First-principles data

Crystal	Symmetry	Theory	Result
Fe17O25	C2/m	r2SCAN+U	crystal density 4.32 g/cc; E_compound − E_competing phases 60 meV atom⁻¹
Ba(O2)3	C2/c	r²SCAN	crystal density 3.40 g/cc; E_compound − E_competing phases 76 meV atom⁻¹; cohesive energy (E_coh) 3.56 eV per atom